Simulation summary

MnCo2 (space group P-3m1), +2% uniaxial strain along [1-100] / PBE / D(E) averaged from about 0.2 eV below to about 0.2 eV above EF 1.596 states/eV per atom / mean magnitude of the group velocity on the Fermi surface 2.777 10⁵ m/s
Pt3PdGe2Si2 (space group Pm), +1.5% biaxial strain in the (010) plane, other dimensions held / LDA / D(E) averaged from about 0.2 eV below to about 0.2 eV above EF 0.267 states/eV per atom / E(ε) − E(0) 7.948 meV per atom / mean biaxial stress (tension positive) 5.504 GPa
GaVAs2I2 (space group Cm), on the lattice of AlVAs2I2 / PBE+D3(BJ) / D(E) averaged from about 0.2 eV below to about 0.2 eV above EF 0.424 states/eV per atom / spin polarization ratio near the Fermi energy 25.65 % / maximum spin magnetic moment on a single atom 0.705 Bohr magnetons
CdGeN₂ (space group #156) / SCAN / D(E) averaged from about 0.2 eV below to about 0.2 eV above EF 0.098 states/eV per atom
Ti₃Co₃GeSi₂ (space group #174), +2.4% uniaxial strain along [1-100], other dimensions held / PBEsol / D(E) averaged from about 0.2 eV below to about 0.2 eV above EF 0.811 states/eV per atom
CoRuSi₂ (space group #99) / PBE / D(E) averaged from about 0.2 eV below to about 0.2 eV above EF 0.621 states/eV per atom / mean magnitude of the group velocity on the Fermi surface 2.721 10⁵ m/s
Cr2PAs (space group P-6m2), at 4.5 GPa / PBEsol / D(E) averaged from about 0.2 eV below to about 0.2 eV above EF 0.735 states/eV per atom / spin polarization ratio near the Fermi energy 19.09 % / maximum spin magnetic moment on a single atom 1.885 Bohr magnetons
PbGeCSi (space group #6), +1.5% biaxial strain in the (001) plane, other dimensions held / PBEsol (remark: doubtful) / D(E) averaged from about 0.2 eV below to about 0.2 eV above EF 0.222 states/eV per atom
Mg2Cu3Zn (space group R-3m) / LDA / D(E) averaged from about 0.2 eV below to about 0.2 eV above EF 0.398 states/eV per atom
LaZnSbSe (space group #129) / r2SCAN (remark: doubtful) / D(E) averaged from about 0.2 eV below to about 0.2 eV above EF 0.170 states/eV per atom
orthorhombic NiGe, +1.6% biaxial strain in the (001) plane / AM05 / D(E) averaged from about 0.2 eV below to about 0.2 eV above EF 0.287 states/eV per atom
CdZnO₂ (space group #141) / PBEsol (remark: doubtful) / D(E) averaged from about 0.2 eV below to about 0.2 eV above EF 0.018 states/eV per atom
Ni₂SeO (space group #123), at 2.5 GPa / PBEsol / D(E) averaged from about 0.2 eV below to about 0.2 eV above EF 0.881 states/eV per atom / mean magnitude of the group velocity on the Fermi surface 4.625 10⁵ m/s
Ni₃Sn₂Sb₂ (space group #12), -1.5% uniaxial strain along [001] / r2SCAN / D(E) averaged from about 0.2 eV below to about 0.2 eV above EF 0.396 states/eV per atom / E(ε) − E(0) 1.471 meV per atom / tension-positive uniaxial stress -1.756 GPa
Nb₂AsP (space group #44), +3% uniaxial strain along [010] / r2SCAN / D(E) averaged from about 0.2 eV below to about 0.2 eV above EF 0.155 states/eV per atom
YPbPSe (space group #123) / r2SCAN / D(E) averaged from about 0.2 eV below to about 0.2 eV above EF 0.025 states/eV per atom
Sr₂N (space group #166), on the lattice of Ba2N / r²SCAN+rVV10 / D(E) averaged from about 0.2 eV below to about 0.2 eV above EF 0.282 states/eV per atom / mean magnitude of the group velocity on the Fermi surface 5.398 10⁵ m/s
AuCuFe₂Bi₂ (space group #115) / LDA / D(E) averaged from about 0.2 eV below to about 0.2 eV above EF 1.052 states/eV per atom / spin polarization ratio near the Fermi energy -59.76 % / maximum spin magnetic moment on a single atom 2.426 Bohr magnetons
CeScSi-type GdTiGe / r2SCAN / D(E) averaged from about 0.2 eV below to about 0.2 eV above EF 0.360 states/eV per atom / spin polarization ratio near the Fermi energy 26.87 % / maximum spin magnetic moment on a single atom 7.036 Bohr magnetons
AuIn (space group #156) / PBE / D(E) averaged from about 0.2 eV below to about 0.2 eV above EF 0.411 states/eV per atom
Ta₆CN₂ (space group #149), +1.6% biaxial strain in the (10-10) plane, other dimensions held / BLYP / D(E) averaged from about 0.2 eV below to about 0.2 eV above EF 0.331 states/eV per atom / E(ε) − E(0) 13.32 meV per atom / mean biaxial stress (tension positive) 8.942 GPa
SnZrMoSe6 (space group P3m1) / PBEsol / D(E) averaged from about 0.2 eV below to about 0.2 eV above EF 0.267 states/eV per atom
ZrNi4Zn (space group F-43m) / PBEsol / D(E) averaged from about 0.2 eV below to about 0.2 eV above EF 0.616 states/eV per atom
CoNiB (space group #46) / PBEsol / D(E) averaged from about 0.2 eV below to about 0.2 eV above EF 1.051 states/eV per atom / spin polarization ratio near the Fermi energy -27.56 % / maximum spin magnetic moment on a single atom 0.280 Bohr magnetons
Bi₂RuAlO₆ (space group #225) / PBE / D(E) averaged from about 0.2 eV below to about 0.2 eV above EF 0.413 states/eV per atom / spin polarization ratio near the Fermi energy -35.02 %
SnPd₂Te₄Se₂ (space group #156) / PBE / D(E) averaged from about 0.2 eV below to about 0.2 eV above EF 0.457 states/eV per atom
Pt₃PdGe₄ (space group #6), -2% uniaxial strain along [010] / RPBE / D(E) averaged from about 0.2 eV below to about 0.2 eV above EF 0.257 states/eV per atom
VFeCoGe (space group F-43m), -2.25% uniaxial strain along [111] / PBE / D(E) averaged from about 0.2 eV below to about 0.2 eV above EF 0.501 states/eV per atom / mean magnitude of the group velocity on the Fermi surface 1.927 10⁵ m/s / spin polarization ratio near the Fermi energy 83.33 % / maximum spin magnetic moment on a single atom 1.076 Bohr magnetons / E(ε) − E(0) 5.909 meV per atom / tension-positive uniaxial stress -7.026 GPa
Al₂B₂As₃P (space group #187) / r²SCAN+D3(BJ) / D(E) averaged from about 0.2 eV below to about 0.2 eV above EF 0.277 states/eV per atom
CrB-type CaSi (space group #63), -3% uniaxial strain along [010], other dimensions held / PBEsol / D(E) averaged from about 0.2 eV below to about 0.2 eV above EF 0.429 states/eV per atom / mean magnitude of the group velocity on the Fermi surface 3.513 10⁵ m/s / E(ε) − E(0) 7.069 meV per atom / tension-positive uniaxial stress -3.596 GPa
VW (space group #65), -4.5% biaxial strain in the (001) plane / PBEsol / D(E) averaged from about 0.2 eV below to about 0.2 eV above EF 0.792 states/eV per atom / mean magnitude of the group velocity on the Fermi surface 5.532 10⁵ m/s
MnFeCoGa (space group #216) / r2SCAN / D(E) averaged from about 0.2 eV below to about 0.2 eV above EF 1.016 states/eV per atom / mean magnitude of the group velocity on the Fermi surface 2.316 10⁵ m/s / spin polarization ratio near the Fermi energy -37.70 % / maximum spin magnetic moment on a single atom 2.691 Bohr magnetons